Q: What does rVV10 give for PtF2Br2 in #65?
A: The mass density is 6.793 g/cc, the mean nearest-neighbour (NN) spacing is 2.206 Å, the lattice parameter along the a axis is 7.117 Å, the b lattice parameter is 7.268 Å, the c-axis length is 3.713 Å and the mean radius of the first coordination shell around the fluorine site is 1.996 Å.

Q: What does PBEsol give for calcium manganese lead germanide (Ca2Mn4PbGe3) in #38?
A: The mass density is 6.692 g/cc, the mean nearest-neighbour (NN) spacing is 2.563 Å, the lattice parameter along the a axis is 5.710 Å, the b lattice parameter is 5.658 Å, the c-axis length is 11.14 Å and the ⟨d_NN⟩ (Ca site, 16-fold coordination) is 3.300 Å.

Q: What does r2SCAN give for potassium lithium copper oxide (KLi2CuO2) in #139?
A: The mass density is 3.211 g/cc, the mean nearest-neighbour (NN) spacing is 2.064 Å, the lattice parameter along the a axis is 4.015 Å, the c-axis length is 9.530 Å and the ⟨d_NN⟩ (Li site, 4-fold coordination) is 2.094 Å.

Q: What does r2SCAN give for TiZnIn2 in P4/mmm?
A: The mass density is 7.679 g/cc, the mean nearest-neighbour (NN) spacing is 2.959 Å, the lattice parameter along the a axis is 4.236 Å, the c-axis length is 4.131 Å and the ⟨d_NN⟩ (Ti site, 12-fold coordination) is 2.971 Å.

Q: What does r2SCAN give for titanium hafnium carbide (Ti4HfC4) in #87?
A: The mass density is 6.535 g/cc, the mean nearest-neighbour (NN) spacing is 2.101 Å, the lattice parameter along the a axis is 7.026 Å, the c-axis length is 4.303 Å and the ⟨d_NN⟩ (Hf site, 4-fold coordination) is 2.244 Å.

Task: estimate the r2SCAN result for lead mercury telluride (Pb3HgTe4) in #12.
Answer: mass density 8.289 g/cc, mean nearest-neighbour (NN) spacing 3.143 Å, lattice parameter along the a axis 15.04 Å, b lattice parameter 4.528 Å, c-axis length 7.921 Å and β (conventional cell) 98.31 deg

Q: What does r2SCAN give for barium silver phosphide (Ba2AgP) in #166?
A: The mass density is 4.443 g/cc, the mean nearest-neighbour (NN) spacing is 3.294 Å, the lattice parameter along the a axis is 4.711 Å, the c-axis length is 24.13 Å and the ⟨d_NN⟩ (P site, 6-fold coordination) is 3.196 Å.

Q: What does r2SCAN give for YCd5 intermetallic in #216?
A: The mass density is 7.780 g/cc, the mean nearest-neighbour (NN) spacing is 3.067 Å, the lattice parameter along the a axis is 8.222 Å and the mean radius of the first coordination shell around the cadmium site is 3.123 Å.

Q: What does HSE06 give for rubidium lithium magnesium oxide (RbLiMgO2) in #12?
A: The mass density is 3.539 g/cc, the mean nearest-neighbour (NN) spacing is 2.161 Å, the lattice parameter along the a axis is 10.89 Å, the b lattice parameter is 3.395 Å, the c-axis length is 8.508 Å and the β (conventional cell) is 117.5 deg.

Q: What does r2SCAN give for MgZrPd2 intermetallic in #225?
A: The mass density is 7.875 g/cc, the mean nearest-neighbour (NN) spacing is 2.823 Å, the lattice parameter along the a axis is 6.519 Å and the ⟨d_NN⟩ (Zr site, 8-fold coordination) is 2.823 Å.

Q: What does HSE06 give for sodium bismuth titanium oxide (NaBiTi2O6) in #146?
A: The mass density is 6.006 g/cc, the mean nearest-neighbour (NN) spacing is 1.955 Å, the lattice parameter along the a axis is 5.451 Å, the c-axis length is 13.66 Å and the ⟨d_NN⟩ (Ti site, 6-fold coordination) is 1.980 Å.
As measured, Na0.5Bi0.5TiO3 (alloy, rhombohedral perovskite, R3c) has a density of 6.01 g/cm³ (ceramic, X-ray density, powder XRD Rietveld).

Task: estimate the PBEsol result for ordered Ba0.5Sr0.5Al2O4 in #1.
Answer: mass density 3.835 g/cc, mean nearest-neighbour (NN) spacing 1.873 Å, lattice parameter along the a axis 5.132 Å, b lattice parameter 5.160 Å, c-axis length 8.641 Å and mean nearest-neighbour (NN) distance of strontium for a coordination number of 5 2.596 Å

Q: What does r2SCAN give for BaCa5Si2O2 in Imm2?
A: The mass density is 3.118 g/cc, the mean nearest-neighbour (NN) spacing is 2.553 Å, the lattice parameter along the a axis is 6.777 Å, the b lattice parameter is 9.865 Å, the c-axis length is 6.785 Å and the mean nearest-neighbour (NN) distance of calcium for a coordination number of 2 is 2.406 Å.

Task: estimate the r2SCAN result for Ta2FeCoPd4 intermetallic in #65.
Answer: mass density 12.92 g/cc, mean nearest-neighbour (NN) spacing 2.692 Å, lattice parameter along the a axis 5.391 Å, b lattice parameter 7.965 Å, c-axis length 5.403 Å and ⟨d_NN⟩ (Pd site, 12-fold coordination) 2.738 Å

Task: estimate the r2SCAN result for TaHf2Mo3Al2 in C2.
Answer: mass density 10.68 g/cc, mean nearest-neighbour (NN) spacing 2.626 Å, lattice parameter along the a axis 7.262 Å, b lattice parameter 7.321 Å, c-axis length 5.147 Å and β (conventional cell) 90.38 deg

Task: estimate the r2SCAN result for Tl3FBr2 in #71.
Answer: mass density 7.024 g/cc, mean nearest-neighbour (NN) spacing 3.018 Å, lattice parameter along the a axis 4.318 Å, b lattice parameter 6.395 Å, c-axis length 13.56 Å and ⟨d_NN⟩ (F site, 6-fold coordination) 2.926 Å

Q: What does r2SCAN+D3(BJ) give for ordered Ta3Te0.5S1.5 in #38?
A: The mass density is 11.52 g/cc, the mean nearest-neighbour (NN) spacing is 2.595 Å, the lattice parameter along the a axis is 4.705 Å, the b lattice parameter is 4.701 Å, the c-axis length is 17.07 Å and the mean nearest-neighbour (NN) distance of tellurium for a coordination number of 5 is 2.963 Å.

Task: estimate the HSE06 result for barium lithium silver phosphide (Ba4LiAg3P4) in #44.
Answer: mass density 5.346 g/cc, mean nearest-neighbour (NN) spacing 2.862 Å, lattice parameter along the a axis 4.504 Å, b lattice parameter 17.75 Å, c-axis length 7.798 Å and mean nearest-neighbour (NN) distance of silver for a coordination number of 3 2.608 Å

Q: What does PBEsol give for MgZr2Pd3 intermetallic in #123?
A: The mass density is 8.398 g/cc, the mean nearest-neighbour (NN) spacing is 2.810 Å, the lattice parameter along the a axis is 3.232 Å, the c-axis length is 9.959 Å and the ⟨d_NN⟩ (Zr site, 14-fold coordination) is 3.030 Å.

Task: estimate the PBEsol result for Ti2AuZn intermetallic in #139.
Answer: mass density 9.582 g/cc, mean nearest-neighbour (NN) spacing 2.771 Å, lattice parameter along the a axis 3.919 Å, c-axis length 8.080 Å and ⟨d_NN⟩ (Au site, 12-fold coordination) 2.800 Å

Q: What does r2SCAN give for L12 TiCo3 in #221 (biaxially strained by +1.2% in the (110) plane) (remark: doubtful)?
A: The mass density is 7.966 g/cc, the mean nearest-neighbour (NN) spacing is 2.514 Å, the minimum first-shell coordination distance d_min of Co is 2.514 Å, the longest Co–neighbour distance in the first coordination sphere is 2.566 Å and the strain along the (110) plane normal is -0.841 %.

Q: What does HSE06 give for MgZnPt2O6 in R3?
A: The mass density is 9.168 g/cc, the mean nearest-neighbour (NN) spacing is 1.994 Å, the lattice parameter along the a axis is 5.162 Å, the c-axis length is 13.56 Å, the mean nearest-neighbour (NN) distance of magnesium for a coordination number of 6 is 2.070 Å and the mean nearest-neighbour (NN) distance of zinc for a coordination number of 6 is 2.116 Å.

Task: estimate the r2SCAN result for indium bismuth arsenide (In2BiAs) in #122.
Answer: mass density 6.434 g/cc, mean nearest-neighbour (NN) spacing 2.728 Å, lattice parameter along the a axis 6.443 Å, c-axis length 12.77 Å and ⟨d_NN⟩ (Bi site, 4-fold coordination) 2.904 Å

Task: estimate the r2SCAN result for L12 TiRh3.
Answer: mass density 10.62 g/cc, mean nearest-neighbour (NN) spacing 2.701 Å, lattice parameter along the a axis 3.820 Å and ⟨d_NN⟩ (Rh site, 12-fold coordination) 2.701 Å
Experimentally, it has a density of 10.51 g/cm³ and a = 3.815 Å (77.5 to 80 at% Rh, annealed 600 to 1630 C).